| compound | symmetry | system | functional | remark | result |
|---|---|---|---|---|---|
| Ir2Co | C2/m | - | r2SCAN | - | lattice constant a 9.710 Å; lattice constant b 2.697 Å; lattice constant c 6.302 Å; density 18.42 g/cm³; mean distance to the nearest neighbour 2.590 Å; β of the conventional cell 104.3 ° |
| TaNb₂W₄Cu | #166 | - | MACE-MPA-0 (machine-learned potential) | - | elastic constant C44 61.43 GPa; Poisson's ratio (Hill average) 0.375; longitudinal speed of sound in a polycrystal 4.873 km/s; transverse speed of sound in a polycrystal 2.177 km/s; elastic Debye temperature 287.8 K |
| OsCl₄ | #65 | +2% biaxial strain parallel to (001), zero out-of-plane strain | BEEF-vdW | - | largest spin moment on one atom 1.366 μB; energy relative to the unstrained cell 0.748 meV/atom; mean in-plane stress, positive in tension 0.469 GPa |
| LiNCO | #160 | - | vdW-DF-cx | doubtful | hole mass (harmonic mean over directions) 2.041 m_e |
| InSbSeTe₂ | #160 | - | TPSS | - | onset of strong absorption (10 per μm) 1.237 eV; reflectance at 589 nm 49.41 %; refractive index at 589 nm 4.398; extinction coefficient at 589 nm 2.374; refractive index at 193 nm 1.465; extinction coefficient at 193 nm 1.686 |
| Zr2VS4Te2 | Cm | +3% shear strain between [010] and [001] | r2SCAN+D3(BJ) | - | density of states within about 0.2 eV of the Fermi level 0.396 states/eV per atom; spin polarisation near the Fermi level 70.58 %; largest spin moment on one atom 1.535 μB; energy relative to the unstrained cell 1.862 meV/atom; shear stress 0.801 GPa |
| Pd₉AgBi₂ | #123 | - | PET-MAD-S 1.6 (machine-learned potential) | - | formation energy -0.20 eV/atom |
| AcLaTl₂Te₃Se | #12 | (001) plane strained biaxially by +0.5% | HSE06 | - | calculated band gap 1.84 eV |
| Hf3TaS2Se4Te2 | P3m1 | - | vdW-DF2 | doubtful: it includes the strain energy of another functional's geometry | formation energy -0.94 eV/atom |
| Sr₂SnIrO₆ | #12 | - | r2SCAN+D3(BJ) | - | volume 12.7 Å³/atom |
| Sr2HfNbSe6 | P4/mmm | - | PBEsol | - | density of states within about 0.2 eV of the Fermi level 0.282 states/eV per atom |
| CaZn7O12 | Im-3 | +3% biaxial strain in the (001) plane | r2SCAN | doubtful | energy relative to the unstrained cell 10.60 meV/atom |
| ScInCr₂O₈ | #164 | - | HSE06 | - | calculated band gap 2.07 eV |
| Fe3Ir | P63/mmc | +3% biaxial strain in the (0001) plane, other dimensions held | WC | - | calculated band gap 0.00 eV |
| Co4LiIn3 | P4/mmm | - | r2SCAN | - | elastic constant C13 81.87 GPa; elastic constant C33 174.7 GPa; elastic constant C44 65.06 GPa; largest spin moment on one atom 1.706 μB; Poisson's ratio (Hill average) 0.290; longitudinal speed of sound in a polycrystal 4.573 km/s |
| EuGaSi | #194 | - | SevenNet-0 (machine-learned potential) | - | formation energy -0.57 eV/atom |
| Pb₄HgTe₅ | #139 | - | GFN1-xTB (tight binding) | - | elastic constant C44 14.55 GPa; Poisson's ratio (Hill average) 0.285 |
| AgCuCoSn | Pmmm | - | r2SCAN | - | density of states within about 0.2 eV of the Fermi level 0.620 states/eV per atom; mean Fermi velocity 3.834 10⁵ m/s |
| CdSbO₂F | #11 | - | SevenNet-l3i5+D3(BJ) (machine-learned potential) | - | lowest optical phonon at the zone centre (negative if imaginary) -51.73 cm⁻¹ |
| In6N3P2As | Pmm2 | - | PBEsol+D3(BJ) | doubtful: it includes the strain energy of another functional's geometry | formation energy 0.16 eV/atom |
| RuInF₆ | #166 | - | HSE06 | not the ground state | volume 17.4 Å³/atom |
| V₂Ir₃Zn | #123 | - | PET-OMat-S (machine-learned potential) | - | bulk modulus 224 GPa |
| Sc2CuAgO4 | C2/m | at 3 GPa | r2SCAN | - | longest distance from Cu to its first shell of neighbours 1.853 Å; change in volume -2.105 % |
| NaLuCo₄O₈ | #216 | - | CHGNet 0.3.0 (machine-learned potential) | - | lowest optical phonon at the zone centre (negative if imaginary) 113.1 cm⁻¹ |